Calculated properties

crystal; space group; case; method; remark; result
tetragonal Hf4 Ni3 Zn1; No. 123; -; HSE03+SOC; -; density of states within about 0.2 eV of the Fermi energy 0.575 states/eV per atom
tetragonal Pt1 Ru8; No. 139; -; LDA; -; density of states within about 0.2 eV of the Fermi energy 1.069 states/eV per atom
tetragonal In1 La2 O2; No. 139; -0.8% (001) biaxial strain; PBEsol; doubtful: the average over energy may be far from the value at the Fermi level itself, and can even change the other way; density of states within about 0.2 eV of the Fermi energy 0.981 states/eV per atom
L12 TiCo3; Pm-3m; +2.4% uniaxial strain along [111]; PBEsol; doubtful; "density of states within about 0.2 eV of the Fermi energy 1.130 states/eV per atom; spin polarization near the Fermi level -74.02 %"